First-principles data

crystal, symmetry, method, result
NbIrSr₂O₆, No. 11, r²SCAN, C11 253 GPa; C12 112 GPa; C13 207 GPa; C22 306 GPa; C23 97.2 GPa; C33 299 GPa
CrBaTeO₆, No. 5, r²SCAN, C11 225 GPa; C12 97.6 GPa; C13 53.4 GPa; C22 211 GPa; C23 50.6 GPa; C33 117 GPa
Ba4Ir, Cmmm, r²SCAN+rVV10, C44 7.5 GPa; C55 8.3 GPa; C66 7.9 GPa
Gd₂BaSi₃O₁₀, No. 11, r²SCAN, C46 19.8 GPa
IrRh₂MgC, No. 123, r²SCAN, C11 400 GPa; C12 123 GPa; C13 139 GPa; C33 497 GPa; C44 99.9 GPa; C66 71.2 GPa
SnTiCa₂Si₂O₁₀, No. 2, r²SCAN, C11 227 GPa; C12 93.1 GPa; C13 93.1 GPa; C22 247 GPa; C23 76.3 GPa; C33 224 GPa
Ru₂Tm₅, No. 15, r²SCAN, C44 41.9 GPa; C55 40.2 GPa; C66 24.5 GPa; C15 2.2 GPa; C25 -4.7 GPa; C35 0.2 GPa
RuGd₃O₇, No. 63, r²SCAN, C11 302 GPa; C12 113 GPa; C13 126 GPa; C22 202 GPa; C23 59.4 GPa; C33 284 GPa
PtLiF₆, No. 148, r²SCAN, C11 42.1 GPa; C12 5.4 GPa; C13 17.6 GPa; C33 61.5 GPa; C44 24.5 GPa; C14 -7.5 GPa
Co₃SrO₆, No. 12, r²SCAN+U, C11 301 GPa; C12 86.8 GPa; C13 48.5 GPa; C22 297 GPa; C23 51.8 GPa; C33 182 GPa
NbBrCl₃, No. 12, r²SCAN+rVV10, C46 0.8 GPa
C6H6IKO4S, P21/c, r²SCAN+rVV10, C11 25.1 GPa; C12 8.8 GPa; C13 8.8 GPa; C22 13.3 GPa; C23 11.5 GPa; C33 26.2 GPa
RuZnMg₂O₆, No. 146, r²SCAN, C15 2.1 GPa
CoMn₅P₆O₂₄, No. 1, r²SCAN+U, C44 63.0 GPa; C55 60.2 GPa; C66 25.0 GPa; C14 2.7 GPa; C15 -4.2 GPa; C16 -15.7 GPa
NaPr₂S₂O₈F₃, No. 15, r²SCAN, C46 -2.4 GPa
BiPd₆Fe, No. 123, r²SCAN, C11 212 GPa; C12 138 GPa; C13 133 GPa; C33 205 GPa; C44 62.1 GPa; C66 64.2 GPa